{"formula": "pristine Cu(111)", "case": "reaction HfCl4 → HfCl3* + Cl* at a full inhibitor layer of CF3C2H4SH (bound by CF3C2H4SH → C3H4SF3* + ½ H2; 6.1 per nm²), less one molecule per cell,, 1.48 nm² cell, gas at 10 Pa", "xc": "transition-state theory on rev-vdW-DF2//r2SCAN+rVV10", "remark": "not checked against measurements; the inhibitors move aside, over an unknown barrier; the reference layer relaxed to a lower form; the top may be a constrained point on the way into the layer; with estimated vibrations", "log10 of the rate constant from the adsorbed state in s⁻¹ at 250 °C": -4.2}
{"formula": "(-111) facet of monoclinic HfO2 bearing 2.3 terminal and 2.3 bridging hydroxyl (OH) groups per square nanometer", "case": "reaction Hf(NMe2)4 → Hf(NMe2)3* + NMe2* (Hf(NMe2)4 = tetrakis(dimethylamido)hafnium) at a full inhibitor layer of (dimethylamino)trimethylsilane (bound by SiMe3(NMe2) + H* → SiC3H9* + C2H7N; 3.1 per nm²), 1.31 nm² cell, gas at 10 Pa", "xc": "transition-state theory on ωB97M-V//r2SCAN+rVV10", "remark": "not checked against measurements; from a constrained structure, not a true saddle; with estimated vibrations", "log10 of the rate constant from the adsorbed state in s⁻¹ at 250 °C": -35.2}
{"formula": "amorphous Si2N2O with 1.7 NH2, 3.4 OH and 3.4 NH per nm²", "case": "reaction N-H* + Ru(PhEt)(Et-chd) → N-Ru(Et-chd)(PhEt·H)* (Ru(PhEt)(Et-chd) = (1-ethyl-1,4-cyclohexadiene)(ethylbenzene)ruthenium), 1.18 nm² cell, gas at 10 Pa", "xc": "transition-state theory on ωB97M-V//r2SCAN+rVV10", "remark": "r2SCAN+rVV10 missed its lab check on sticking probabilities; a lower path may exist; crowded by its periodic images; its edge-sharing tetrahedra may be unusually reactive; one patch of a glass that a learned potential made; the slab has a lower form; with estimated vibrations", "log10 of the rate constant from the adsorbed state in s⁻¹ at 250 °C": -10.7}
{"formula": "pristine W(110)", "case": "reaction [C5H7O2]* + Hf(MeCp)2Me2 → Me* + [C5H7O2]Hf(MeCp)2Me* (Hf(MeCp)2Me2 = dimethylbis(methylcyclopentadienyl)hafnium) at a full inhibitor layer of acetylacetone (enol) (bound by Hacac → C5H7O2* + ½ H2; 2.7 per nm²), 1.48 nm² cell, gas at 10 Pa", "xc": "transition-state theory on optB88-vdW//r2SCAN+rVV10", "remark": "not checked against measurements; a higher saddle may lie on the way; an unconfirmed saddle; with estimated vibrations", "log10 of the rate constant from the adsorbed state in s⁻¹ at 250 °C": -10.4}
{"formula": "Si(100)-(2×1), with one OH and one H on each dimer, and every OH on the same side of the row", "case": "reaction Si-H* + Ru(tmm)(CO)3 → Si-Ru(CO)3(tmm·H)* (Ru(tmm)(CO)3 = tricarbonyl(trimethylenemethane)ruthenium), 1.18 nm² cell, gas at 10 Pa", "xc": "transition-state theory on HSE06-D3(BJ)//r2SCAN+rVV10", "remark": "r2SCAN+rVV10 missed its lab check on sticking probabilities; from a constrained structure, not a true saddle; with estimated vibrations", "log10 of the rate constant from the adsorbed state in s⁻¹ at 250 °C": -3.1}
{"formula": "amorphous Al2O3 with 7.2 OH per nm²", "case": "reaction [C5H7O2]* + Hf(NMe2)4 → NMe2* + [C5H7O2]Hf(NMe2)3* (Hf(NMe2)4 = tetrakis(dimethylamido)hafnium) at a full inhibitor layer of acetylacetone (enol) (bound by Hacac + OH* → C5H7O2* + H2O; 3.6 per nm²), 1.11 nm² cell, gas at 10 Pa", "xc": "transition-state theory on ωB97M-V//r2SCAN+rVV10", "remark": "not checked against measurements; from a constrained structure, not a true saddle; one patch of a glass that a learned potential made; the slab has a lower form; the top may be a constrained point on the way into the layer; with estimated vibrations", "log10 of the rate constant from the adsorbed state in s⁻¹ at 250 °C": -8.0}
{"formula": "wurtzite CoO(0001) with 5.7 bridging OH per nm² (a model of cobalt's native oxide)", "case": "reaction O-H* + Mo(NtBu)2(NMe2)2 → O-Mo(NtBu)(NHtBu)(NMe2)2* (Mo(NtBu)2(NMe2)2 = bis(tert-butylimido)bis(dimethylamido)molybdenum), 1.40 nm² cell, gas at 10 Pa", "xc": "transition-state theory on optB88-vdW//r2SCAN+rVV10", "remark": "r2SCAN+rVV10 missed its lab check on sticking probabilities; this method nearly closes the oxide's gap; with estimated vibrations", "log10 of the rate constant from the adsorbed state in s⁻¹ at 250 °C": 10.1}
{"formula": "bare TiN(100)", "case": "reaction Y(MeCp)3 → C18H20Y* + H* (by C-H scission, on the surface's metal atoms; Y(MeCp)3 = tris(methylcyclopentadienyl)yttrium) at a full inhibitor layer of butanethiol (bound by BuSH → C4H9S* + ½ H2; 5.6 per nm²), 1.78 nm² cell, gas at 10 Pa", "xc": "transition-state theory on rev-vdW-DF2//r2SCAN+rVV10", "remark": "not checked against measurements; from a constrained structure, not a true saddle; its electronic state is in doubt; the inhibitors move aside, over an unknown barrier; the reference layer relaxed to a lower form; with estimated vibrations", "log10 of the rate constant from the adsorbed state in s⁻¹ at 250 °C": -39.1}
{"formula": "amorphous TiO2 with 4.1 OH/nm²", "case": "reaction O-[C3H9Si]* + TiCl4 → O-TiCl3* + [C3H9Si]Cl at a full inhibitor layer of (dimethylamino)trimethylsilane (bound by SiMe3(NMe2) + H* → SiC3H9* + C2H7N; 3.4 per nm²), less one molecule per cell,, 1.46 nm² cell, gas at 10 Pa", "xc": "transition-state theory on HSE06-D3(BJ)//r2SCAN+rVV10", "remark": "not checked against measurements; one patch of a glass that a learned potential made; with estimated vibrations", "log10 of the rate constant from the adsorbed state in s⁻¹ at 250 °C": 0.4}
{"formula": "bare Mo(110)", "case": "reaction Mo(CO)6 → Mo(CO)5* + CO* at a full inhibitor layer of butyltrihydroxysilane (bound by Si(nBu)(OH)3 → SiC4H11O3* + ½ H2; 5.2 per nm²), 1.54 nm² cell, gas at 10 Pa", "xc": "transition-state theory on optB88-vdW//r2SCAN+rVV10", "remark": "not checked against measurements; an inhibitor lifts off the surface, over an unknown barrier; from a constrained structure, not a true saddle; includes a rearrangement of the surface; other bonds change too; the inhibitors move aside, over an unknown barrier; the reference layer relaxed to a lower form; with estimated vibrations", "log10 of the rate constant from the adsorbed state in s⁻¹ at 250 °C": -58.3}
{"formula": "bare Ru(0001)", "case": "reaction [C5H9O2]* + HfCl4 → Cl* + [C5H9O2]HfCl3* at a full inhibitor layer of pivalic acid (bound by tBuCOOH → C5H9O2* + ½ H2; 3.8 per nm²), 1.57 nm² cell, gas at 10 Pa", "xc": "transition-state theory on rev-vdW-DF2//r2SCAN+rVV10", "remark": "not checked against measurements; from a constrained structure, not a true saddle; the top may be a constrained point on the way into the layer; with estimated vibrations", "log10 of the rate constant from the adsorbed state in s⁻¹ at 250 °C": 1.4}
{"formula": "amorphous SiO2 with 4.1 OH/nm²", "case": "reaction O-H* + CoCp(CO)2 → O-Co(CO)2* + CpH (CoCp(CO)2 = dicarbonyl(cyclopentadienyl)cobalt) at a full inhibitor layer of acetic acid (bound by AcOH + OH* → C2H3O2* + H2O; 3.4 per nm²), less one molecule per cell,, 1.45 nm² cell, gas at 10 Pa", "xc": "transition-state theory on optB88-vdW//r2SCAN+rVV10", "remark": "not checked against measurements; one patch of a glass that a learned potential made; the slab has a lower form; with estimated vibrations", "log10 of the rate constant from the adsorbed state in s⁻¹ at 250 °C": -5.5}
{"formula": "hydroxylated hexagonal La2O3(0001), with 10.0 OH per nm²", "case": "reaction HfCl4 → HfCl3* + Cl* at a full inhibitor layer of aniline (bound by aniline + OH* → C6H6N* + H2O; 3.3 per nm²), less one molecule per cell,, 1.20 nm² cell, gas at 10 Pa", "xc": "transition-state theory on optB88-vdW//r2SCAN+rVV10", "remark": "not checked against measurements; from a constrained structure, not a true saddle; the inhibitors move aside, over an unknown barrier; the slab has a lower form; the surface has many forms, and lower ones may exist; with estimated vibrations", "log10 of the rate constant from the adsorbed state in s⁻¹ at 250 °C": 8.0}
{"formula": "hydroxylated monoclinic ZrO2(-111), with 4.5 bridging OH per nm², carrying the product of O-H* + Ru(dmpd)2 → O-Ru(dmpd)* + Hdmpd", "case": "reaction Ru(dmpd)* + H2 → RuH* + Hdmpd, 1.33 nm² cell, gas at 10 Pa", "xc": "transition-state theory on ωB97M-V//r2SCAN+rVV10", "remark": "not checked against measurements; includes a rearrangement of the surface; the precursor's own reaction is doubtful; with estimated vibrations", "log10 of the rate constant from the adsorbed state in s⁻¹ at 250 °C": 5.2}
{"formula": "bare cubic TaN(100), distorted", "case": "reaction Ru(EtCp)(dmpd) → Ru(EtCp)* + dmpd* (Ru(EtCp)(dmpd) = (2,4-dimethylpentadienyl)(ethylcyclopentadienyl)ruthenium), 1.54 nm² cell, gas at 10 Pa", "xc": "transition-state theory on optB88-vdW//r2SCAN+rVV10", "remark": "r2SCAN+rVV10 missed its lab check on sticking probabilities; a higher saddle may lie on the way; a structure isn't fully relaxed; an unconfirmed saddle; crowded by its periodic images; its electronic state is in doubt; the adsorbed molecule has a nearly broken bond; the ideal slab's distortion is peculiar to this cell; with estimated vibrations", "log10 of the rate constant from the adsorbed state in s⁻¹ at 250 °C": -4.2}